| Formula | Space group | Case | Functional | Defect formation energy at mid-gap under the most favorable growth conditions [eV] | ΔE_f of the interstitial (E_F at mid-gap, μ of the pure element) [eV] |
|---|---|---|---|---|---|
| InGa2AlO6 | C2/c | interstitial S | the study of a defect (r2SCAN, against HSE06's band edges) | 4.25 | 4.11 |